DFT results

Task: estimate the DFT-r2SCAN result for NiCu3 (Cmmm) (at 3 GPa).
Answer: volume 11.0 Å3/atom